At the r2SCAN+U+rVV10 level, Cl6 Mn1 Ni1 Rb2 (P4/mmm) shows a density of 3.46 g/cm³ and an energy above competing phases of 18 meV/atom.
According to r2SCAN+rVV10, As2 Cs1 Lu3 Se2 (R-3m) has a density of 7.58 g/cm³, an energy above competing phases of 12 meV/atom and a cohesive energy of 5.09 eV/atom.
According to r²SCAN, RbLi2F3 (Pnma) has a density of 3.15 g/cm³, an energy above competing phases of 13 meV/atom and a cohesive energy of 4.15 eV/atom.
According to r²SCAN, La2 Ni12 Zn5 (R32) has a density of 8.53 g/cm³, an energy above competing phases of 22 meV/atom, a cohesive energy of 3.98 eV/atom and a states at Fermi level of 0.67 per eV per atom.
According to r2SCAN+U, Ba4CrOsTc2O12 (P4/mmm) has a density of 7.58 g/cm³.
According to r2SCAN+rVV10, Be1 C2 Sc2 (I4/mmm) has a density of 3.23 g/cm³, an energy above competing phases of 81 meV/atom, a cohesive energy of 6.06 eV/atom and a states at Fermi level of 0.31 per eV per atom.
At the r²SCAN level, anti-Ruddlesden–Popper Ca4As2O (I4/mmm) shows a density of 3.42 g/cm³, an energy above competing phases of -51 meV/atom and a cohesive energy of 4.37 eV/atom.
At the r²SCAN level, Cu1 Fe2 Na1 S4 (Cm) shows a density of 3.09 g/cm³ and a cohesive energy of 3.95 eV/atom.